Simulation summary

Compound & Symmetry & System & Functional & Remark & Result \\
\hline
MoTa2HfC4 & I-4m2, #119 & neutral molybdenum vacancy defect, 32-atom supercell, referenced to the pure elements & HSE06 & doubtful: it includes the strain energy of another functional's geometry & defect formation energy 3.1 eV \\
Cu2ZrSi2(100) & I4/mmm, #139 & film 11.2 angstroms in thickness & HSE06 & - & calculated band gap 0.0 eV \\
AlSiP3(001) & Pnma, #62 & film 12.1 angstroms in thickness & HSE06 & - & ionization energy 5.6 eV \\
BiSb3S6 & P2_1/m, #11 & zinc incorporated on the antimony sublattice (site 1 of 3), 1 of 12 replaced & r2SCAN & - & lattice constant a 11.49 Å; lattice constant b 3.882 Å; lattice constant c 12.07 Å; mean distance from the doped site to its 3 nearest neighbours 2.392 Å; change in volume per atom 0.376 % \\
Cd2MgSe3(11-20) & P-3m1, #164 & film 7.9 angstroms in thickness & PET-OMAD-S (machine-learned potential) & - & surface energy 0.6 J/m2 \\
GaBaLiP2 & C2/m, #12 & - & r2SCAN+D3(BJ) & - & hole mass (harmonic mean over directions) 0.357 m_e \\
Ga2In3P4As & I-4m2, #119 & tellurium incorporated on the arsenic sublattice, 1 of 5 replaced & HSE06 & - & calculated widest gap near the Fermi level 1.309 eV; calculated gap between filled and empty levels 0.000 eV \\
InYSe3(11-20) & R3c, #161 & film 3.5 angstroms in thickness & PBEsol & - & surface energy 0.6 J/m2 \\
Hg2Mg2Te3Se & Pm, #6 & - & PBEsol & - & bulk modulus 41 GPa \\
IrBaSbO6(11-20) & P312, #149 & film 10.6 angstroms in thickness & PBEsol & - & surface energy 0.8 J/m2 \\
SnNb2Hf(010) & P2_1/m, #11 & film 5.4 angstroms in thickness & HSE12s & doubtful: it includes the strain energy of another functional's geometry & surface energy 2.2 J/m2 \\
V2HfB6(10-10) & P6/mmm, #191 & film 13.7 angstroms in thickness & r2SCAN & - & surface energy 3.4 J/m2 \\